First-principles data

formula & theory & remark & exchange frequency per pathway with a surface atom at 25 °C [s⁻¹] & exchange frequency per pathway with a surface atom at 100 °C [s⁻¹] & exchange frequency per pathway with a surface atom at 250 °C [s⁻¹] & exchange frequency per pathway with a surface atom at 400 °C [s⁻¹] \\
\hline
a single Co adatom on Al(111) with Mn in a quarter of its top layer & transition-state theory on r²SCAN+rVV10 & not checked against measurements; the adatom is metastable, as it's lower once it enters or rearranges the surface; the adatom is partly embedded, or the surface buckles under it; functionals disagree on its spin; the added element's arrangement is assumed; the prefactor is assumed, and may be tenfold off & 4.5e+09 & 2.4e+10 & 1.8e+11 & 5.7e+11 \\
Co/Au(111) (single adatom, 3% biaxial tensile strain) & transition-state theory on r²SCAN+rVV10 & not checked against measurements; the prefactor is assumed, and may be tenfold off & 160000 & 4.6e+06 & 2.2e+08 & 1.9e+09 \\